[r²SCAN + spin-orbit coupling] triclinic C₆H₁₆N₂O₁₀Te₂V₂ (P1̄, No. 2), hole carriers: thermopower at 900 K for a doping level of 1e+18 cm⁻³ = 728 uV/K, thermopower at 900 K for a doping level of 1e+19 cm⁻³ = 530 uV/K, thermopower at 900 K for a doping level of 1e+20 cm⁻³ = 331 uV/K, thermopower at 900 K for a doping level of 1e+21 cm⁻³ = 132 uV/K
[HSE06 + spin-orbit coupling] orthorhombic CoAsS (Pmn2₁, No. 31), hole carriers: thermopower at 900 K for a doping level of 1e+18 cm⁻³ = 392 uV/K, thermopower at 900 K for a doping level of 1e+19 cm⁻³ = 381 uV/K, thermopower at 900 K for a doping level of 1e+20 cm⁻³ = 197 uV/K, thermopower at 900 K for a doping level of 1e+21 cm⁻³ = 58 uV/K
[r²SCAN + spin-orbit coupling] orthorhombic Rb₄Mg₃H₁₀ (Cmce, No. 64), mobile electrons: thermopower at 900 K for a doping level of 1e+18 cm⁻³ = -654 uV/K, thermopower at 900 K for a doping level of 1e+19 cm⁻³ = -457 uV/K, thermopower at 900 K for a doping level of 1e+20 cm⁻³ = -265 uV/K, thermopower at 900 K for a doping level of 1e+21 cm⁻³ = -102 uV/K
[r²SCAN + spin-orbit coupling] cubic In₈As₇P (F4̄3m, No. 216), mobile electrons (remark: The undoped crystal's own electrons and holes change the coefficient by 10 μV/K or more up to 10¹⁸ per cm³ at 600 K and up to 10¹⁸ at 900 K, and the second set's often at heavier doping and lower temperature too. Those values hang on the gap, and on giving electrons and holes the same relaxation time. r2SCAN usually makes a gap too narrow. HSE06 gives these bands a gap of 0.47 eV): thermopower at 900 K for a doping level of 1e+18 cm⁻³ = -106 uV/K, thermopower at 900 K for a doping level of 1e+19 cm⁻³ = -95 uV/K
[HSE06 + spin-orbit coupling] monoclinic CaHf(PO₄)₂ (C2/m, No. 12), hole carriers: thermopower at 900 K for a doping level of 1e+18 cm⁻³ = 821 uV/K, thermopower at 900 K for a doping level of 1e+19 cm⁻³ = 622 uV/K, thermopower at 900 K for a doping level of 1e+20 cm⁻³ = 424 uV/K, thermopower at 900 K for a doping level of 1e+21 cm⁻³ = 222 uV/K
[r²SCAN + spin-orbit coupling] triclinic Ge₄Se₃S (P1̄, No. 2), hole carriers (remark: The undoped crystal's own electrons and holes change the coefficient by 10 μV/K or more up to 10¹⁸ per cm³ at 900 K, and the second set's often at heavier doping and lower temperature too. Those values hang on the gap, and on giving electrons and holes the same relaxation time. r2SCAN usually makes a gap too narrow. HSE06 gives these bands a gap of 1.43 eV): thermopower at 900 K for a doping level of 1e+18 cm⁻³ = 616 uV/K, thermopower at 900 K for a doping level of 1e+19 cm⁻³ = 508 uV/K, thermopower at 900 K for a doping level of 1e+20 cm⁻³ = 314 uV/K, thermopower at 900 K for a doping level of 1e+21 cm⁻³ = 138 uV/K
[r²SCAN + spin-orbit coupling] Sr2HfSnO6 (P21/c), electrons: thermopower at 900 K for a doping level of 1e+18 cm⁻³ = -606 uV/K, thermopower at 900 K for a doping level of 1e+19 cm⁻³ = -411 uV/K, thermopower at 900 K for a doping level of 1e+20 cm⁻³ = -237 uV/K, thermopower at 900 K for a doping level of 1e+21 cm⁻³ = -106 uV/K
[HSE06 + spin-orbit coupling] orthorhombic CaZrO₃ (Cmcm, No. 63), mobile electrons: thermopower at 900 K for a doping level of 1e+18 cm⁻³ = -616 uV/K, thermopower at 900 K for a doping level of 1e+19 cm⁻³ = -419 uV/K, thermopower at 900 K for a doping level of 1e+20 cm⁻³ = -230 uV/K, thermopower at 900 K for a doping level of 1e+21 cm⁻³ = -99 uV/K
[HSE06 + spin-orbit coupling] trigonal Nb₂C (P3̄m1, No. 164), mobile electrons: thermopower at 900 K for a doping level of 1e+18 cm⁻³ = -59 uV/K, thermopower at 900 K for a doping level of 1e+19 cm⁻³ = -59 uV/K, thermopower at 900 K for a doping level of 1e+20 cm⁻³ = -59 uV/K, thermopower at 900 K for a doping level of 1e+21 cm⁻³ = -57 uV/K
[r²SCAN + spin-orbit coupling] orthorhombic Sr₂PN₃ (Cmce, No. 64), hole carriers: thermopower at 900 K for a doping level of 1e+18 cm⁻³ = 718 uV/K, thermopower at 900 K for a doping level of 1e+19 cm⁻³ = 520 uV/K, thermopower at 900 K for a doping level of 1e+20 cm⁻³ = 325 uV/K, thermopower at 900 K for a doping level of 1e+21 cm⁻³ = 148 uV/K
[HSE06 + spin-orbit coupling] Ca2AgSi3 (Fmmm), holes: thermopower at 900 K for a doping level of 1e+18 cm⁻³ = -10 uV/K, thermopower at 900 K for a doping level of 1e+19 cm⁻³ = -10 uV/K, thermopower at 900 K for a doping level of 1e+20 cm⁻³ = -10 uV/K, thermopower at 900 K for a doping level of 1e+21 cm⁻³ = -1 uV/K
[r²SCAN + spin-orbit coupling] Ca7H12Cl2 (P-6), electrons: thermopower at 900 K for a doping level of 1e+18 cm⁻³ = -835 uV/K, thermopower at 900 K for a doping level of 1e+19 cm⁻³ = -636 uV/K, thermopower at 900 K for a doping level of 1e+20 cm⁻³ = -438 uV/K, thermopower at 900 K for a doping level of 1e+21 cm⁻³ = -240 uV/K
[r²SCAN + spin-orbit coupling] gamma-Y₂Si₂O₇, hole carriers: thermopower at 900 K for a doping level of 1e+18 cm⁻³ = 832 uV/K, thermopower at 900 K for a doping level of 1e+19 cm⁻³ = 633 uV/K, thermopower at 900 K for a doping level of 1e+20 cm⁻³ = 435 uV/K, thermopower at 900 K for a doping level of 1e+21 cm⁻³ = 241 uV/K
[r²SCAN + spin-orbit coupling] tetragonal Ru₂Ge₃ (P4̄c2, No. 116), mobile electrons (remark: The undoped crystal's own electrons and holes change the coefficient by 10 μV/K or more up to 10¹⁹ per cm³ at 600 K and up to 10²⁰ at 900 K, and the second set's often at heavier doping and lower temperature too. Those values, of which some even have their sign reversed, hang on the gap, and on giving electrons and holes the same relaxation time. HSE06 gives these bands a gap of 0.78 eV): thermopower at 900 K for a doping level of 1e+18 cm⁻³ = 193 uV/K, thermopower at 900 K for a doping level of 1e+19 cm⁻³ = 77 uV/K, thermopower at 900 K for a doping level of 1e+20 cm⁻³ = -361 uV/K, thermopower at 900 K for a doping level of 1e+21 cm⁻³ = -212 uV/K
[r²SCAN + spin-orbit coupling] tetragonal Y₂Hf₂O₅S₂ (I4/mmm, No. 139), mobile electrons: thermopower at 900 K for a doping level of 1e+18 cm⁻³ = -604 uV/K, thermopower at 900 K for a doping level of 1e+19 cm⁻³ = -406 uV/K, thermopower at 900 K for a doping level of 1e+20 cm⁻³ = -217 uV/K, thermopower at 900 K for a doping level of 1e+21 cm⁻³ = -85 uV/K
[r²SCAN + spin-orbit coupling] monoclinic Bi₂Se₃ (P2₁/m, No. 11), mobile electrons (remark: The undoped crystal's own electrons and holes change the coefficient by 10 μV/K or more up to 10¹⁸ per cm³ at 600 K and up to 10¹⁹ at 900 K, and the second set's often at heavier doping and lower temperature too. Those values hang on the gap, and on giving electrons and holes the same relaxation time. r2SCAN usually makes a gap too narrow. HSE06 gives these bands a gap of 0.62 eV): thermopower at 900 K for a doping level of 1e+18 cm⁻³ = -162 uV/K, thermopower at 900 K for a doping level of 1e+19 cm⁻³ = -258 uV/K, thermopower at 900 K for a doping level of 1e+20 cm⁻³ = -198 uV/K, thermopower at 900 K for a doping level of 1e+21 cm⁻³ = -61 uV/K